Computed values

Calculations on the reaction O-H* + HBpin → O-B(pin)* + H2 (HBpin = pinacolborane) on amorphous Al2O3 film surface with an areal OH density of 7.2/nm² (1.11 nm² cell, gas at 10 Pa) with transition-state theory on optB88-vdW//r2SCAN+rVV10 (remark: r2SCAN+rVV10 missed its lab check on sticking probabilities; a higher saddle may lie on the way; one patch of a glass that a learned potential made; other bonds change too; the slab has a lower form) yield a log10(k_−1/s⁻¹) for the reverse step at 250 °C of -3.6 and a lg of the reactive collision probability at the surface at 250 °C of -1.3. Calculations on the reaction O-H* + GaCl3 → O-GaCl2* + HCl on amorphous SiO2 film surface with an areal OH density of 4.1/nm² (1.45 nm² cell, gas at 10 Pa) with transition-state theory on r2SCAN+rVV10 (remark: this method missed its lab check on sticking probabilities; one patch of a glass that a learned potential made; the reference surface relaxed to a lower form; the slab has a lower form) yield a log10(k_−1/s⁻¹) for the reverse step at 250 °C of 12.3 and a lg of the reactive collision probability at the surface at 250 °C of -0.1. Calculations on the reaction Ru(EtCp)2 → C14H17Ru* + H* (by C-H scission, on the surface's metal atoms; Ru(EtCp)2 = bis(ethylcyclopentadienyl)ruthenium) on O-precovered Ru(0001) (θ = 0.25 ML, hcp hollows, 2×2 structure) (1.01 nm² cell, gas at 10 Pa) with transition-state theory on optB88-vdW//r2SCAN+rVV10 (remark: r2SCAN+rVV10 missed its lab check on sticking probabilities) yield a log10(k_−1/s⁻¹) for the reverse step at 250 °C of 10.9 and a lg of the reactive collision probability at the surface at 250 °C of 0.0. Calculations on the reaction Ta(NMe2)5 → Ta(NMe2)4* + NMe2* (Ta(NMe2)5 = pentakis(dimethylamido)tantalum) on bare (110) face of tungsten (1.13 nm² cell, gas at 10 Pa) with transition-state theory on optB88-vdW//r2SCAN+rVV10 (remark: r2SCAN+rVV10 missed its lab check on sticking probabilities) yield a log10(k_−1/s⁻¹) for the reverse step at 250 °C of -4.1 and a lg of the reactive collision probability at the surface at 250 °C of 0.0. Calculations on the reaction Ru(chd)(CO)3 → C9H7O3Ru* + H* (by C-H scission, on the surface's metal atoms; Ru(chd)(CO)3 = tricarbonyl(1,3-cyclohexadiene)ruthenium) at a full inhibitor layer of butanal (bound by butanal → C4H7O* + ½ H2; 5.6 per nm²), less one molecule per cell, on bare TiN(100) (1.78 nm² cell, gas at 10 Pa) with transition-state theory on optB88-vdW//r2SCAN+rVV10 (remark: not checked against measurements; a product has no bond to the surface, and might desorb; its electronic state is in doubt; with estimated vibrations) yield a log10(k_−1/s⁻¹) for the reverse step at 250 °C of 10.0. With transition-state theory on rev-vdW-DF2//r2SCAN+rVV10, we obtain for the reaction Ta(NMe2)5 → C10H29N5Ta* + H* (by C-H scission; Ta(NMe2)5 = pentakis(dimethylamido)tantalum) at a full inhibitor layer of acetylacetone (enol) (bound by Hacac → C5H7O2* + ½ H2; 2.7 per nm²), less one molecule per cell, on bare (111) face of copper (1.48 nm² cell, gas at 10 Pa) (remark: not checked against measurements; a product has no bond to the surface, and might desorb; an unconfirmed saddle; the inhibitors move aside, over an unknown barrier; with estimated vibrations) a log10(k_−1/s⁻¹) for the reverse step at 250 °C of 10.8. With transition-state theory on r2SCAN+rVV10, we obtain for the reaction [C8H17S]* + MoCl5 → Cl* + [C8H17S]MoCl4* at a full inhibitor layer of 1-octanethiol (bound by OctSH → C8H17S* + ½ H2; 5.9 per nm²), less one molecule per cell, on bare (110) face of molybdenum (1.54 nm² cell, gas at 10 Pa) (remark: not checked against measurements; each molecule is taken to wait as the bound ion; from a constrained structure, not a true saddle; the rate leaves out the wait in a deeper state, so may be far too fast; the reference layer relaxed to a lower form; the top may be a constrained point on the way into the layer; with estimated vibrations) a log10(k_−1/s⁻¹) for the reverse step at 400 °C of -12.4 and a lg of the reactive collision probability at the surface at 400 °C of -2.1. With transition-state theory on HSE06-D3(BJ)//r2SCAN+rVV10, we obtain for the reaction Mo(NMe2)3* + H2 → MoH(NMe2)2* + HNMe2 on amorphous Si3N4 with 4.3 NH2 and 4.3 NH per nm², carrying the product of N-H* + Mo(NMe2)4 → N-Mo(NMe2)3* + HNMe2 (1.16 nm² cell, gas at 10 Pa) (remark: not checked against measurements; a structure isn't fully relaxed; its edge-sharing tetrahedra may be unusually reactive; one patch of a glass that a learned potential made; the reference surface relaxed to a lower form; the slab has a lower form) a log10(k_−1/s⁻¹) for the reverse step at 250 °C of 8.1. Calculations on the reaction O-H* + Hf(MeCp)2Me2 → O-Hf(MeCp)2Me* + CH4 (Hf(MeCp)2Me2 = dimethylbis(methylcyclopentadienyl)hafnium) at a full inhibitor layer of bis(dimethylamino)dimethylsilane (bound by SiMe2(NMe2)2 + H* → SiC4H12N* + C2H7N; 1.7 per nm²) on amorphous HfO2 film surface with an areal OH density of 6.7/nm² (1.19 nm² cell, gas at 10 Pa) with transition-state theory on HSE06-D3(BJ)//r2SCAN+rVV10 (remark: not checked against measurements; one patch of a glass that a learned potential made; with estimated vibrations) yield a log10(k_−1/s⁻¹) for the reverse step at 250 °C of -15.0, an Ea for desorption of the gaseous product (Arrhenius, 250 °C) of 0.19 eV, a log10(k_des/s⁻¹) of the gaseous product at 250 °C of 11.1 and a lg of the reactive collision probability at the surface at 250 °C of -16.7.